Simulation summary

According to PET-OMat-S (machine-learned potential), Fe2CoNi (P4/mmm) (-0.5% biaxial strain in the (100) plane) has a strain-induced change in total energy of 0.064 meV per atom and a mean in-plane stress (negative in compression) of -0.155 GPa.